We ran DFT-HSE06 on the (110) surface of CaAgGa4 [C2/m] (10.2 Å film) and found that its calculated bandgap is 0.00 eV.